Computed values

Compound  Space group  Theory  Atomic volume [A^3/atom]
Pb5S3Te2  R-3m  DFT-PBEsol  28.5